Calculated properties

bare Pt(111), ordered monolayer of the carboxylic acid C7H6O2 (R-COOH → RCOO* + ½ H2, R = phenyl), 5 molecules per nm², 2 per cell by optB88-vdW on rev-vdW-DF2 geometries (remark: not checked against measurements; noisy by about 0.05 eV) => substrate work function before coating 5.98 eV